Simulation summary

Task: estimate the DFT-r2SCAN result for neutral antisite Ga on the Rh sublattice (Ga_Rh) in Sc4RhZnGa2 (R-3m, rhombohedral) (32-atom cell).
Answer: average outward relaxation of the first-neighbor shell around the defect 0.042 Å and largest atomic shift in the host crystal 0.056 Å